{"compound": "KLaSiS4", "space_group": "#4", "method": "r²SCAN", "net magnetic moment μ [μB/atom]": 0.00}
{"compound": "CuAuI4", "space_group": "P2/c", "method": "HSE", "formation enthalpy [eV/atom]": -0.17}
{"compound": "Cs2CuAuSe6", "space_group": "#5", "method": "r²SCAN+rVV10", "calculated electronic band gap [eV]": 0.82}
{"compound": "Na2CrOsO6", "space_group": "#148", "method": "r²SCAN", "net magnetic moment μ [μB/atom]": 0.20}
{"compound": "Rb4S3", "space_group": "#47", "method": "r²SCAN+rVV10", "formation enthalpy [eV/atom]": -1.07}
{"compound": "Cs4ZrSe4", "space_group": "#121", "method": "GGA-PBE", "atomic volume [Å³/atom]": 62.3}
{"compound": "stangersite (SnGeS3)", "space_group": "#14", "method": "GGA-PBE", "formation enthalpy [eV/atom]": -0.35}
{"compound": "SrRhP", "space_group": "#194", "method": "GGA-PBEsol", "atomic volume [Å³/atom]": 20.9}